Calculations on a neutral Ga-on-Ag antisite in AgGaBr2I2 (P1) (30-atom cell, from the pure elements) with HSE06 yield a formation energy of 0.29 eV.